LAK on r2SCAN geometries gives a Zn atom (bonded to 4 O; 3.58 Å from the defect) (the lower in coupling of 2 such) at interstitial H (charge -1; as H on metal; nearest metals Ga at 1.7 Å, In at 2.0 Å, In at 2.4 Å, In at 3.2 Å and Ga at 3.4 Å) in low-density a-InGaZnO4 (ρ = 4.75 g/cm³) (remark: such values missed their lab check; a learned potential made the glass; usually not the lowest form at this charge) a C_Q (e²qQ/h) of ⁶⁷Zn of 17.7 MHz.